Relaxed structures from a DFT study of As on S's site in Zn4SeS3 (P-43m)

They can include metastable forms and reference structures, such as a clean host or a free molecule. Learned potentials proposed many of the starting structures, and made any amorphous part.

A periodic cell (AsS17Se6Zn24, charge -1), relaxed in r2SCAN:
48
Lattice="-5.4591 -5.4591 5.4591 -5.4591 5.4591 5.4591 -5.4591 0 -10.9182" pbc="T T T"
Zn -6.853 -1.389 -9.522
Zn -6.857 1.383 -6.864
Zn -9.523 -1.414 -6.839
S -8.169 -2.746 -5.481
Se -5.471 -0.043 -5.432
S -8.206 2.715 -5.45
Zn -9.516 -4.071 -4.063
Zn -9.52 1.393 -4.056
Zn -6.883 -1.416 -4.041
As -10.917 -2.735 -2.733
S -5.471 -2.729 -2.702
S -8.165 0.027 -2.717
S -2.729 -0.013 -2.736
S -10.915 2.73 -2.737
Zn -6.889 -4.066 -1.4
Zn -9.519 -1.398 -1.398
Zn -4.062 -1.397 -1.397
Zn -12.31 1.395 -1.415
Zn -6.844 1.418 -1.41
Zn -9.522 4.067 -1.406
S -8.165 -2.723 0.03
Se -10.906 0.027 0.019
Se -5.46 0.003 0
S -8.185 2.732 -0.002
Zn -9.515 -4.073 1.377
Zn -12.31 -1.415 1.372
Zn -6.853 -1.396 1.419
Zn -9.531 1.427 1.41
Zn -4.029 1.392 1.388
Zn -6.852 4.064 1.387
S -10.903 -2.733 2.709
S -5.471 -2.733 2.742
S -13.622 -0.039 2.718
S -8.189 0.02 2.725
S -2.753 -0.037 2.73
S -5.446 2.727 2.693
Zn -9.522 -1.398 4.035
Zn -6.846 1.426 4.041
Zn -6.862 -4.074 4.069
S -8.208 -2.724 5.421
Se -10.916 0.006 5.448
Se -5.469 0.029 5.429
Se -5.443 5.422 5.424
S -8.191 2.732 5.452
Zn -6.857 -1.397 6.851
Zn -9.53 1.416 6.864
S -8.207 0.029 8.17
Zn -9.494 -1.418 9.493

A periodic cell (AsS17Se6Zn24, charge +1, atomic moments summing to 1.3 μB), relaxed in r2SCAN:
48
Lattice="-5.4591 -5.4591 5.4591 -5.4591 5.4591 5.4591 -5.4591 0 -10.9182" pbc="T T T"
Zn -6.872 -1.398 -9.501
Zn -7.034 1.378 -6.832
S -8.115 -2.719 -5.494
Se -5.437 0.058 -5.529
Se -10.935 -5.404 -5.402
Se -10.939 -0.052 -5.412
S -8.257 2.739 -5.434
Zn -9.34 -4.079 -4.092
Zn -6.808 -1.377 -4.089
Zn -9.548 1.386 -4.033
S -8.127 0.026 -2.767
As -10.916 -2.738 -2.739
S -2.728 -0.007 -2.734
S -10.917 2.738 -2.735
Zn -6.81 -4.069 -1.411
Zn -9.325 -1.364 -1.371
Zn -4.051 -1.409 -1.41
Zn -12.285 1.388 -1.435
Zn -6.833 1.425 -1.4
Zn -9.501 4.062 -1.429
Se -10.894 -0.05 -0.055
S -8.122 -2.752 0.011
Se -5.465 -0.014 -0.014
S -8.189 2.731 -0.018
Zn -9.493 -4.056 1.393
Zn -12.291 -1.439 1.372
Zn -6.837 -1.39 1.422
Zn -9.496 1.39 1.376
Zn -4.105 1.392 1.403
Zn -6.865 4.048 1.403
S -10.901 -2.742 2.705
S -5.476 -2.738 2.746
S -13.577 -0.032 2.719
S -8.19 -0.005 2.724
S -2.796 -0.031 2.729
S -10.899 2.726 2.692
S -5.474 2.726 2.759
Zn -9.542 -1.392 4.031
Zn -6.881 -4.057 4.059
Zn -4.083 -1.437 4.079
Zn -6.879 1.389 4.074
Zn -4.104 4.083 4.081
S -8.251 -2.751 5.436
Se -10.911 -0.014 5.466
S -8.186 2.733 5.466
Zn -7.052 -1.364 6.828
Zn -9.546 1.429 6.85
S -8.25 0.033 8.216

A periodic cell (AsS17Se6Zn24, charge +3), relaxed in r2SCAN with forces of up to 0.15 eV/Å left:
48
Lattice="-5.4591 -5.4591 5.4591 -5.4591 5.4591 5.4591 -5.4591 0 -10.9182" pbc="T T T"
Se -5.579 0.09 -10.781
Zn -6.93 -1.406 -9.423
Zn -7.222 1.399 -6.744
Se -5.397 0.202 -5.64
S -8.091 -2.688 -5.472
S -8.439 2.73 -5.372
Se -10.974 -0.158 -5.25
Zn -9.162 -4.317 -4.328
Zn -6.703 -1.308 -4.175
Zn -9.621 1.352 -3.941
S -7.98 0.115 -2.842
S -2.732 0.01 -2.733
S -10.954 2.729 -2.669
As -11.074 -2.216 -2.212
Zn -8.852 -1.413 -1.476
Zn -12.426 1.407 -1.515
Zn -4.03 -1.382 -1.389
Zn -6.734 1.484 -1.418
Zn -9.509 4.087 -1.449
Se -11.042 -0.509 -0.505
S -8.162 2.759 -0.069
S -7.98 -2.787 0.046
Se -5.449 0.012 -0.018
Zn -9.446 -4.031 1.381
Zn -12.391 -1.545 1.378
Zn -6.78 -1.353 1.435
Zn -6.868 4.068 1.419
Zn -4.162 1.402 1.456
Zn -9.208 1.613 1.58
S -10.853 -2.691 2.649
S -10.865 2.756 2.649
S -13.532 -0.034 2.714
S -5.5 -2.714 2.793
S -8.16 -0.018 2.761
S -2.852 -0.014 2.781
S -5.548 2.694 2.806
Zn -9.552 -1.382 4.043
Zn -12.181 1.379 4.019
Zn -6.914 -4.029 4.066
Zn -4.124 -1.44 4.124
Zn -6.906 1.372 4.176
Zn -4.284 4.085 4.152
S -8.312 -2.772 5.463
Se -10.906 -0.024 5.473
S -8.215 2.739 5.514
Zn -7.324 -1.266 6.802
Zn -9.63 1.473 6.854
S -8.443 0.043 8.27

A periodic cell (AsS17Se6Zn24, charge +3, atomic moments summing to 1.2 μB), relaxed in r2SCAN with forces of up to 0.14 eV/Å left:
48
Lattice="-5.4591 -5.4591 5.4591 -5.4591 5.4591 5.4591 -5.4591 0 -10.9182" pbc="T T T"
Zn -7.15 1.23 -6.61
S -8.125 -2.699 -5.464
Se -5.392 0.061 -5.525
Se -10.949 -0.055 -5.418
S -8.369 2.737 -5.404
Zn -9.169 -4.377 -4.383
Zn -6.735 -1.38 -4.114
Zn -9.633 1.357 -4.007
S -8.057 0.077 -2.829
S -2.72 -0.002 -2.719
S -10.945 2.736 -2.718
As -11.282 -2.076 -2.089
Zn -12.414 1.455 -1.528
Zn -4.037 -1.376 -1.384
Zn -6.761 1.449 -1.399
Zn -9.524 4.049 -1.44
Zn -8.881 -1.219 -1.234
Se -11.079 -0.394 -0.4
S -8.184 2.73 -0.056
Se -5.451 0.004 -0.006
S -8.054 -2.806 0.055
Se -0.093 0.057 0.068
Zn -9.481 -4.076 1.428
Zn -6.784 -1.373 1.434
Zn -1.451 -1.403 1.442
Zn -4.116 1.418 1.425
Zn -6.873 4.071 1.404
Zn -12.38 -1.554 1.458
Zn -9.241 1.611 1.6
S -10.863 -2.723 2.697
S -13.579 -0.026 2.725
S -8.186 -0.035 2.733
S -2.786 0.007 2.75
S -10.89 2.724 2.694
S -5.528 2.706 2.743
S -5.47 -2.718 2.762
Zn -6.89 -4.019 4.044
Zn -12.224 1.368 4.039
Zn -9.54 -1.393 4.07
Zn -4.094 -1.42 4.067
Zn -6.891 1.393 4.098
Zn -4.244 4.071 4.077
S -8.238 -2.748 5.47
Se -10.924 -0.031 5.46
S -8.201 2.737 5.476
Zn -7.193 -1.173 6.711
Zn -9.622 1.47 6.798
S -8.388 0.058 8.216

A periodic cell (AsS17Se6Zn24, atomic moments summing to 0.6 μB), relaxed in r2SCAN:
48
Lattice="-5.4591 -5.4591 5.4591 -5.4591 5.4591 5.4591 -5.4591 0 -10.9182" pbc="T T T"
Zn -6.856 -1.382 -9.511
Zn -9.512 -1.407 -6.857
Zn -6.954 1.446 -6.803
Se -10.913 -5.452 -5.461
S -8.115 -2.721 -5.522
Se -5.459 0.022 -5.484
S -8.256 2.742 -5.41
Zn -9.439 -4.017 -4.132
Zn -6.845 -1.391 -4.066
Zn -9.54 1.372 -4.026
S -5.467 2.719 -2.752
As -10.9 -2.729 -2.735
S -5.454 -2.722 -2.732
S -8.173 -0.013 -2.723
S -2.73 -0.019 -2.737
S -10.915 2.736 -2.737
Zn -6.851 -4.061 -1.405
Zn -4.054 -1.405 -1.394
Zn -12.284 1.372 -1.438
Zn -6.858 1.406 -1.408
Zn -9.514 4.079 -1.425
Zn -9.439 -1.442 -1.326
Se -10.898 -0.007 0
Se -5.467 -0.006 -0.008
S -8.194 2.738 -0.019
S -8.125 -2.749 0.059
Zn -9.511 -4.069 1.4
Zn -12.315 -1.4 1.39
Zn -6.831 -1.39 1.437
Zn -9.514 1.417 1.396
Zn -4.071 1.39 1.392
Zn -6.86 4.051 1.388
S -5.447 -2.739 2.744
S -13.63 0.008 2.711
S -8.188 0.011 2.728
S -2.743 0.007 2.733
S -5.463 2.721 2.724
Zn -6.862 -4.076 4.048
Zn -9.546 -1.392 4.019
Zn -4.075 4.061 4.048
Zn -6.86 1.403 4.067
S -8.249 -2.757 5.392
Se -10.914 -0.004 5.455
Se -5.469 -0.026 5.469
S -8.181 2.733 5.47
Zn -6.957 -1.451 6.792
Zn -9.52 1.403 6.859
S -8.199 -0.01 8.175

A periodic cell (AsS17Se6Zn24, charge +2, atomic moments summing to 0.6 μB), relaxed in r2SCAN with forces of up to 0.14 eV/Å left:
48
Lattice="-5.4591 -5.4591 5.4591 -5.4591 5.4591 5.4591 -5.4591 0 -10.9182" pbc="T T T"
Se -5.558 0.08 -10.803
Zn -6.922 -1.396 -9.435
Zn -7.133 1.399 -6.72
Se -5.414 0.112 -5.566
S -8.109 -2.693 -5.471
Se -10.986 -0.078 -5.355
S -8.419 2.723 -5.371
Zn -9.187 -4.295 -4.3
Zn -6.732 -1.339 -4.141
Zn -9.631 1.347 -3.967
S -8.022 0.091 -2.82
S -2.728 0.014 -2.725
S -10.966 2.726 -2.682
As -11.126 -2.236 -2.239
Zn -8.944 -1.456 -1.488
Zn -12.405 1.379 -1.49
Zn -4.037 -1.376 -1.389
Zn -6.757 1.453 -1.414
Zn -9.531 4.069 -1.443
Se -11.076 -0.472 -0.477
S -8.169 2.752 -0.062
Se -5.445 0.015 -0.003
S -8.011 -2.784 0.054
Zn -9.471 -4.045 1.387
Zn -12.367 -1.534 1.366
Zn -6.795 -1.355 1.433
Zn -6.866 4.077 1.415
Zn -4.124 1.415 1.45
Zn -9.245 1.599 1.567
S -10.868 -2.705 2.677
S -13.552 -0.043 2.72
S -8.176 -0.011 2.749
S -10.884 2.737 2.675
S -5.494 -2.703 2.784
S -2.814 0.004 2.783
S -5.53 2.72 2.778
Zn -12.217 1.371 4.034
Zn -6.907 -4.018 4.075
Zn -9.54 -1.391 4.056
Zn -4.112 -1.412 4.111
Zn -6.883 1.393 4.139
Zn -4.228 4.092 4.125
S -8.269 -2.739 5.481
Se -10.909 -0.02 5.467
S -8.209 2.751 5.493
Zn -9.622 1.487 6.84
Zn -7.184 -1.275 6.855
S -8.424 0.067 8.23

A periodic cell (AsS17Se6Zn24, charge +2, atomic moments summing to 0.6 μB), relaxed in r2SCAN:
48
Lattice="-5.4591 -5.4591 5.4591 -5.4591 5.4591 5.4591 -5.4591 0 -10.9182" pbc="T T T"
Zn -7.48 1.473 -6.918
Se -5.286 0.395 -5.895
S -8.187 -2.724 -5.476
Se -10.992 -5.362 -5.362
S -8.383 2.8 -5.371
Zn -9.308 -4.197 -4.072
Zn -6.976 -1.475 -4.002
Zn -9.649 1.412 -3.999
S -8.171 0.04 -2.795
S -2.717 -0.011 -2.773
S -10.96 2.786 -2.698
As -10.774 -3.291 -2.193
Zn -9.402 4.072 -1.514
Zn -4.037 -1.379 -1.424
Zn -12.299 1.409 -1.419
Zn -6.827 1.441 -1.44
Zn -9.251 -1.349 -1.29
Se -10.881 -0.053 -0.106
Se -5.479 0.006 -0.068
S -8.181 2.753 -0.061
S -7.986 -2.72 0.009
Zn -12.221 -1.482 1.306
Zn -9.486 1.394 1.313
Zn -9.37 -4.009 1.357
Zn -1.455 -1.39 1.417
Zn -6.799 -1.318 1.442
Zn -4.186 1.414 1.373
Zn -6.848 4.071 1.352
S -10.867 -2.783 2.641
S -10.863 2.788 2.609
S -5.516 -2.743 2.743
S -13.432 -0.066 2.676
S -2.938 -0.084 2.689
S -8.201 0.029 2.706
S -5.497 2.759 2.744
Zn -6.906 -4.055 4.043
Zn -9.547 -1.405 3.972
Zn -12.185 1.413 4.004
Zn -4.181 -1.461 4.095
Zn -6.886 1.421 4.055
Zn -4.202 4.135 4.099
S -8.277 -2.76 5.432
Se -10.874 -0.012 5.429
Se -5.515 -0.028 5.513
S -8.208 2.743 5.458
Zn -7.301 -1.11 6.599
Zn -9.577 1.456 6.847
S -8.285 0.055 8.254

A periodic cell (AsS35Se12Zn48, charge -1), relaxed in r2SCAN:
96
Lattice="5.4591 10.9182 5.4591 5.4591 5.4591 -10.9182 -5.4591 10.9182 -5.4591" pbc="T T T"
S 0.003 13.655 -13.648
Zn 1.396 15.003 -12.321
Zn 4.031 17.775 -12.316
Se 0.003 10.919 -10.92
S 2.723 13.653 -10.927
Se -0.011 16.344 -10.884
Se 5.456 16.377 -10.915
S 2.753 19.117 -10.889
Zn 4.064 9.513 -9.518
Zn 1.402 12.332 -9.518
Zn 6.862 12.296 -9.513
Zn -1.409 14.968 -9.5
Zn 4.054 14.969 -9.526
Zn 1.402 17.771 -9.537
Zn 6.86 17.763 -9.506
Zn 4.062 20.441 -9.512
As 5.458 8.181 -8.189
S 2.707 10.943 -8.198
S -0.001 13.639 -8.192
S 5.45 13.637 -8.191
S 2.727 16.367 -8.19
S 5.454 19.1 -8.192
S 2.733 21.843 -8.176
Zn 4.063 6.851 -6.857
Zn 1.429 9.513 -6.864
Zn 6.851 9.517 -6.867
Zn -1.383 12.303 -6.866
Zn 4.06 12.287 -6.855
Zn 1.39 14.968 -6.868
Zn 6.845 14.966 -6.867
Zn 4.065 17.756 -6.867
Zn 1.391 20.43 -6.87
Zn 6.848 20.423 -6.87
Zn 4.067 23.246 -6.852
Zn 9.526 17.765 -6.832
Se 0.012 10.911 -5.463
S -2.697 13.632 -5.49
S 2.722 13.642 -5.462
S 8.191 13.658 -5.456
Se -0.001 16.372 -5.468
Se 5.46 16.369 -5.454
S 2.733 19.095 -5.473
S 8.165 19.11 -5.49
Se -0.004 5.454 -5.447
S 2.705 8.177 -5.429
Se 5.471 10.945 -5.423
Zn -1.388 9.502 -4.073
Zn 4.056 9.514 -4.08
Zn -4.05 12.316 -4.051
Zn 1.398 12.316 -4.052
Zn -1.424 14.976 -4.063
Zn 4.05 14.967 -4.071
Zn 9.521 15.003 -4.058
Zn 1.403 17.762 -4.073
Zn 6.891 17.769 -4.059
Zn 4.07 20.42 -4.075
Zn 1.401 6.858 -4.041
Zn 6.861 12.334 -4.042
S 0.009 19.1 -2.757
S 2.716 5.448 -2.719
S -0.006 8.184 -2.732
S 5.457 8.183 -2.734
S -2.695 10.882 -2.74
S 2.721 10.909 -2.726
S -0.01 13.645 -2.729
S 5.433 13.643 -2.716
S 8.157 16.339 -2.712
S -2.697 16.408 -2.719
S 2.728 16.371 -2.733
S 5.472 19.099 -2.737
S 2.744 21.823 -2.743
Zn 1.388 4.046 -1.372
Zn -1.404 6.866 -1.406
Zn 4.052 6.853 -1.409
Zn 1.382 9.513 -1.404
Zn 4.04 12.303 -1.398
Zn 1.385 14.973 -1.407
Zn 6.838 14.958 -1.395
Zn -1.385 17.796 -1.397
Zn 4.074 17.765 -1.41
Zn 1.402 20.419 -1.427
Se -0.008 5.484 -0.023
S 2.721 8.186 -0.01
Se 5.458 10.917 0.001
S 2.713 13.639 0
S 8.183 13.64 0.007
Se 0.008 16.384 0.003
S 2.735 19.092 -0.015
Se 0.023 21.799 -0.028
Zn 4.048 9.508 1.385
Zn 6.861 12.314 1.413
Zn 4.047 14.968 1.394
Zn 1.408 17.781 1.407
S 2.735 10.907 2.733
S 5.45 13.642 2.73
S 2.728 16.373 2.729

A periodic cell (AsS35Se12Zn48, charge +1, atomic moments summing to 1.3 μB), relaxed in r2SCAN:
96
Lattice="5.4591 10.9182 5.4591 5.4591 5.4591 -10.9182 -5.4591 10.9182 -5.4591" pbc="T T T"
S 2.73 10.922 -13.638
Zn 4.05 12.297 -12.289
Zn 1.389 14.979 -12.336
Se -0.006 16.418 -10.953
Se 5.468 5.515 -10.867
Se 5.46 10.887 -10.874
S 2.717 13.656 -10.928
S 2.791 19.096 -10.883
Zn 3.907 9.534 -9.542
Zn 1.364 12.348 -9.54
Zn -1.419 14.992 -9.528
Zn 4.057 14.976 -9.534
Zn 1.407 17.787 -9.514
Zn 4.094 20.456 -9.498
Zn 6.868 23.248 -9.503
As 5.457 8.218 -8.193
S -2.723 10.938 -8.178
S 2.667 10.952 -8.191
S 5.457 13.646 -8.201
S -0.003 13.691 -8.203
S 2.728 16.377 -8.204
S 8.206 16.385 -8.165
S 5.461 19.104 -8.187
S 2.719 21.84 -8.2
S 5.446 24.58 -8.195
Zn 1.35 9.535 -6.867
Zn -1.367 12.326 -6.878
Zn 4.051 12.318 -6.888
Zn 1.413 14.994 -6.856
Zn 6.85 14.978 -6.87
Zn 4.042 17.782 -6.872
Zn 1.387 20.443 -6.868
Zn 6.817 20.459 -6.871
Zn 4.038 23.246 -6.875
Zn 3.898 6.807 -6.809
Zn 7.027 9.537 -6.824
Zn 9.525 17.804 -6.849
Se 5.462 10.882 -5.514
S 2.73 13.638 -5.471
S -2.683 13.677 -5.477
S 8.188 13.654 -5.467
Se 0.024 16.4 -5.457
Se 5.437 16.37 -5.475
S 2.721 19.116 -5.469
S 8.132 19.108 -5.492
Se 5.432 21.855 -5.464
S -2.73 8.204 -5.449
S 2.671 8.205 -5.447
Se -0.008 10.934 -5.444
Zn -1.366 9.485 -4.058
Zn 4.057 9.511 -4.077
Zn -3.891 12.289 -4.079
Zn 1.412 12.32 -4.052
Zn 6.862 12.306 -4.084
Zn -1.348 14.99 -4.062
Zn 4.05 14.968 -4.07
Zn 9.508 14.983 -4.067
Zn 6.814 17.781 -4.08
Zn 4.041 20.441 -4.071
Zn 1.368 6.831 -4.044
Zn 1.413 17.793 -4.046
S 5.449 13.623 -2.751
S 8.136 16.363 -2.753
S -0.001 2.74 -2.731
S 2.729 5.466 -2.721
S 0.006 8.163 -2.697
S 5.454 8.19 -2.742
S -2.673 10.894 -2.71
S 2.734 10.905 -2.739
S 0.018 13.652 -2.72
S -2.667 16.405 -2.731
S 2.734 16.379 -2.734
S 0.023 19.142 -2.71
S 5.438 19.114 -2.738
Zn 1.389 4.056 -1.405
Zn 4.071 6.867 -1.389
Zn 1.42 9.505 -1.392
Zn -1.351 12.311 -1.382
Zn 4.051 12.304 -1.398
Zn 1.413 14.993 -1.391
Zn 6.822 14.954 -1.399
Zn -1.356 17.807 -1.382
Zn 4.041 17.784 -1.405
Zn 1.413 20.473 -1.38
S 2.746 8.187 0.022
Se 0.031 10.905 0.013
Se 5.467 10.929 0.004
S 2.729 13.643 -0.002
S 8.179 13.66 -0.007
Se 0.02 16.39 0.011
Se 5.438 16.377 -0.007
Zn 1.414 6.858 1.415
Zn 4.07 9.538 1.412
Zn 1.417 12.317 1.416
Zn 6.864 12.324 1.409
Zn 4.041 14.975 1.395

A periodic cell (AsS35Se12Zn48, atomic moments summing to 0.6 μB), relaxed in r2SCAN:
96
Lattice="5.4591 10.9182 5.4591 5.4591 5.4591 -10.9182 -5.4591 10.9182 -5.4591" pbc="T T T"
S 2.727 10.914 -13.641
S 0.009 13.669 -13.641
S 2.747 21.831 -13.619
Zn 4.052 12.309 -12.305
Zn 1.411 15.012 -12.322
Se 0 10.926 -10.921
Se 5.451 10.902 -10.913
S 2.721 13.651 -10.927
Se -0.007 16.397 -10.915
S 2.797 19.084 -10.855
Se 5.475 21.846 -10.9
Zn 3.976 9.469 -9.584
Zn 1.405 12.325 -9.523
Zn 6.862 12.289 -9.505
Zn -1.408 14.987 -9.519
Zn 4.058 14.962 -9.529
Zn 1.409 17.772 -9.504
Zn 6.866 17.771 -9.508
Zn 4.086 20.449 -9.49
Zn 6.873 23.25 -9.502
S 2.721 5.472 -8.17
As 5.46 8.183 -8.198
S 2.717 10.912 -8.207
S 5.45 13.625 -8.194
S 0.004 13.655 -8.212
S 2.728 16.355 -8.19
S 5.457 19.094 -8.186
S 2.741 21.847 -8.175
Zn 1.384 9.52 -6.876
Zn -1.37 12.304 -6.898
Zn 4.064 12.277 -6.863
Zn 1.395 14.961 -6.862
Zn 6.843 14.959 -6.87
Zn 4.049 17.762 -6.869
Zn 1.393 20.436 -6.87
Zn 6.83 20.437 -6.881
Zn 4.068 23.263 -6.851
Zn 3.978 6.908 -6.771
Zn 6.939 9.459 -6.784
S 2.72 2.742 -5.459
Se -5.442 10.929 -5.467
Se 0.005 10.921 -5.46
Se 5.482 10.907 -5.451
S 2.728 13.624 -5.469
S -2.672 13.67 -5.532
Se 0.016 16.375 -5.457
Se 5.443 16.359 -5.468
S 2.728 19.103 -5.472
S 8.131 19.079 -5.515
S 2.664 8.221 -5.397
S 8.198 13.663 -5.449
Zn -1.396 9.516 -4.067
Zn 4.061 9.532 -4.053
Zn -3.979 12.365 -4.13
Zn -1.397 14.983 -4.061
Zn 4.043 14.961 -4.072
Zn 1.413 17.775 -4.056
Zn 6.841 17.756 -4.065
Zn 4.054 20.43 -4.08
Zn 1.364 6.85 -4.035
Zn 1.408 12.311 -4.046
Zn 6.873 12.324 -4.046
Zn 9.53 15.01 -4.047
S 2.721 5.465 -2.73
S -0.02 8.182 -2.718
S 5.455 8.186 -2.731
S -2.708 10.927 -2.743
S 2.727 10.912 -2.71
S 0 13.647 -2.731
S 5.446 13.639 -2.73
S 2.727 16.366 -2.731
S 0.002 19.104 -2.739
S 5.449 19.1 -2.741
S 2.736 21.831 -2.741
Zn 1.384 4.056 -1.415
Zn 4.067 6.846 -1.398
Zn 1.391 9.498 -1.397
Zn -1.379 12.303 -1.392
Zn 4.056 12.311 -1.385
Zn 1.388 14.977 -1.399
Zn 6.84 14.975 -1.408
Zn -1.382 17.785 -1.383
Zn 4.047 17.775 -1.408
Zn 1.394 20.437 -1.415
S 2.725 8.164 -0.001
Se 0.014 10.904 0.01
Se 5.463 10.913 0.004
S 2.718 13.645 0
Se 5.446 16.377 -0.001
S 2.727 19.112 -0.007
Zn 4.051 9.503 1.385
Zn 6.865 12.319 1.407
Zn 4.041 14.973 1.39
S 2.727 10.896 2.724
S 5.446 13.645 2.719
Zn 4.055 12.3 4.044

A periodic cell (AsS35Se12Zn48, charge +2, atomic moments summing to 0.6 μB), relaxed in r2SCAN:
96
Lattice="5.4591 10.9182 5.4591 5.4591 5.4591 -10.9182 -5.4591 10.9182 -5.4591" pbc="T T T"
Zn 2 20.357 -12.38
Zn 4.029 12.286 -12.285
Zn 1.369 14.967 -12.326
Se -0.011 16.436 -10.961
Se 5.455 5.511 -10.883
Se 5.454 10.879 -10.854
S 2.708 13.66 -10.934
S 2.922 19.021 -10.839
Zn 1.283 12.396 -9.593
Zn -1.453 15.013 -9.552
Zn 4.085 14.953 -9.553
Zn 3.826 9.639 -9.536
Zn 1.423 17.768 -9.517
Zn 4.187 20.441 -9.488
S -2.719 10.94 -8.194
S 2.524 10.996 -8.223
S 5.469 13.616 -8.2
S -0.037 13.718 -8.225
S 2.764 16.359 -8.229
S 5.517 19.072 -8.185
S 2.734 21.794 -8.232
S 5.453 24.554 -8.196
As 5.297 8.692 -7.71
Zn 3.984 12.303 -6.977
Zn 1.288 9.525 -6.87
Zn -1.366 12.333 -6.909
Zn 1.45 14.961 -6.902
Zn 6.853 14.975 -6.891
Zn 4.07 17.766 -6.891
Zn 1.383 20.418 -6.875
Zn 6.852 20.438 -6.87
Zn 4.037 23.229 -6.873
Zn 3.826 6.808 -6.731
Se 5.306 10.459 -5.944
S -2.728 8.195 -5.456
S 2.761 13.602 -5.495
S -2.678 13.7 -5.483
S 8.236 13.66 -5.5
Se 0.077 16.387 -5.517
Se 5.463 16.363 -5.494
S 2.745 19.108 -5.505
S 8.169 19.103 -5.455
Se 5.423 21.828 -5.497
S 2.535 8.161 -5.413
Se -0.043 10.93 -5.444
Zn -3.693 12.072 -4.302
Zn 3.994 9.407 -4.094
Zn 1.426 12.288 -4.091
Zn -1.265 14.982 -4.111
Zn 4.054 14.979 -4.117
Zn 1.439 17.791 -4.087
Zn 6.808 17.78 -4.078
Zn 4.036 20.437 -4.08
Zn 1.282 6.769 -4.021
Zn -1.374 9.458 -4.047
Zn 9.543 14.989 -4.032
Zn 7.093 12.486 -3.928
S 5.464 8.183 -2.775
S 2.775 10.887 -2.787
S 5.451 13.602 -2.802
S 2.743 16.363 -2.765
S 8.155 16.379 -2.752
S -2.547 16.452 -2.801
S 5.416 19.097 -2.754
S -2.717 5.443 -2.724
S 2.699 5.457 -2.725
S -0.017 8.146 -2.687
S -2.675 10.89 -2.679
S 0.055 13.631 -2.75
S 0.069 19.147 -2.745
Zn 1.367 4.054 -1.409
Zn 4.081 6.838 -1.428
Zn 1.451 9.481 -1.439
Zn -1.26 12.264 -1.401
Zn 4.073 12.272 -1.415
Zn 1.444 14.964 -1.42
Zn 6.825 14.957 -1.42
Zn -1.267 17.817 -1.404
Zn 4.032 17.771 -1.417
Zn 1.426 20.47 -1.393
S 2.764 8.164 -0.018
Se 0.087 10.86 0
Se 5.48 10.913 -0.014
S 2.751 13.614 -0.031
S 8.174 13.656 -0.031
Se 5.409 16.333 -0.036
Se 0.064 16.377 -0.005
Zn 1.428 6.863 1.389
Zn 4.084 9.506 1.38
Zn 1.452 12.294 1.393
Zn 6.867 12.32 1.395
Zn 4.037 14.95 1.388
Zn 1.43 17.776 1.413
S 2.767 10.895 2.735
S 5.461 13.646 2.718
Zn 4.054 12.344 4.04

A periodic cell (AsS17Se6Zn24, charge +2, net moment 1 μB), relaxed in HSE06 with forces of up to 0.20 eV/Å left:
48
Lattice="-5.4591 -5.4591 5.4591 -5.4591 5.4591 5.4591 -5.4591 0 -10.9182" pbc="T T T"
Se -5.559 0.092 -10.794
Zn -6.919 -1.398 -9.442
Zn -9.571 -1.416 -6.803
Zn -7.152 1.381 -6.714
Se -5.406 0.134 -5.581
S -8.109 -2.697 -5.459
S -8.418 2.732 -5.374
Se -10.984 -0.095 -5.338
Zn -9.2 -4.291 -4.292
Zn -6.716 -1.329 -4.154
Zn -9.632 1.346 -3.97
S -8.011 0.097 -2.828
S -2.728 0.005 -2.725
S -10.964 2.728 -2.683
As -11.099 -2.206 -2.205
Zn -8.906 -1.436 -1.467
Zn -12.402 1.381 -1.488
Zn -4.046 -1.377 -1.388
Zn -6.754 1.459 -1.407
Zn -9.531 4.076 -1.443
Se -11.069 -0.485 -0.489
S -8.18 2.749 -0.062
Se -5.452 0.013 -0.007
S -8.006 -2.795 0.061
Zn -9.472 -4.05 1.393
Zn -12.362 -1.532 1.37
Zn -6.793 -1.353 1.434
Zn -4.135 1.412 1.445
Zn -6.865 4.079 1.405
Zn -9.262 1.584 1.551
S -10.865 -2.703 2.677
S -13.55 -0.034 2.719
S -8.182 -0.009 2.742
S -10.887 2.732 2.667
S -5.493 -2.703 2.786
S -2.82 -0.001 2.773
S -5.541 2.717 2.776
Zn -12.207 1.364 4.04
Zn -6.905 -4.024 4.071
Zn -9.537 -1.391 4.058
Zn -6.876 1.378 4.146
Zn -4.244 4.095 4.125
S -8.27 -2.752 5.477
Se -10.905 -0.024 5.466
S -8.206 2.75 5.486
Zn -7.207 -1.267 6.841
Zn -9.627 1.488 6.831
S -8.429 0.072 8.236

A periodic cell (AsS17Se6Zn24, charge +1, net moment 2 μB), relaxed in HSE06:
48
Lattice="-5.4591 -5.4591 5.4591 -5.4591 5.4591 5.4591 -5.4591 0 -10.9182" pbc="T T T"
Zn -7.077 1.353 -6.81
S -8.108 -2.703 -5.5
Se -5.436 0.075 -5.549
Se -10.939 -5.382 -5.377
Se -10.936 -0.071 -5.393
S -8.265 2.755 -5.431
Zn -9.297 -4.102 -4.112
Zn -6.788 -1.369 -4.102
Zn -9.552 1.388 -4.036
S -8.115 0.033 -2.784
As -10.918 -2.74 -2.741
S -2.728 -0.01 -2.733
S -10.916 2.744 -2.735
Zn -4.055 -1.405 -1.408
Zn -9.278 -1.343 -1.353
Zn -12.283 1.389 -1.435
Zn -6.827 1.424 -1.396
Zn -9.498 4.059 -1.421
Se -10.898 -0.07 -0.075
S -8.114 -2.765 0.019
Se -5.467 -0.013 -0.016
S -8.186 2.73 -0.014
Zn -9.494 -4.063 1.395
Zn -12.283 -1.44 1.375
Zn -6.836 -1.383 1.42
Zn -1.417 -1.401 1.411
Zn -9.502 1.378 1.364
Zn -4.121 1.392 1.401
Zn -6.86 4.053 1.4
S -10.896 -2.742 2.708
S -5.478 -2.739 2.742
S -13.566 -0.038 2.733
S -8.188 0.002 2.725
S -2.806 -0.035 2.716
S -10.891 2.726 2.685
S -5.484 2.724 2.765
Zn -9.541 -1.384 4.032
Zn -12.254 1.391 4.049
Zn -6.88 -4.061 4.056
Zn -4.091 -1.438 4.076
Zn -6.873 1.378 4.088
Zn -4.128 4.092 4.092
S -8.261 -2.764 5.431
Se -10.908 -0.013 5.467
S -8.19 2.73 5.464
Zn -7.097 -1.344 6.807
Zn -9.549 1.425 6.847
S -8.261 0.035 8.232
